DFT results

underdense amorphous InGaZnO₄ of density 5.24 g/cm³, Ga atom (bonded to 5 O; to 4 O without the defect; 3.78 Å from the defect) at an O vacancy (charge 0; the missing O was bonded to 2 In and 1 Zn; nearest metals In at 1.6 Å, In at 1.7 Å, Zn at 2.2 Å, Ga at 3.2 Å and Zn at 3.3 Å)
functional: DFT-r2SCAN
remark: such values missed their lab check; a learned potential made the glass
gallium-71 quadrupolar coupling C_Q: 18.1 MHz
electric field gradient asymmetry parameter: 0.64